formula & system & functional & remark & interatomic separation r(Fe-B) for the 4 B atoms closest to Fe [Å] & force constant k of the Fe–B stretch (4 nearest B atoms) [eV/Å²] & interatomic separation r(Fe-As) for the 6 As atoms closest to Fe [Å] & force constant k of the Fe–As stretch (6 nearest As atoms) [eV/Å²] \\
\hline
zinc-blende AsB & Fe interstitial defect, uncharged, 2 unpaired e⁻ & GGA-PBEsol & from a small supercell, whose images affect the defect strongly & 2.11 & 3.9 & 2.46 & 4.3 \\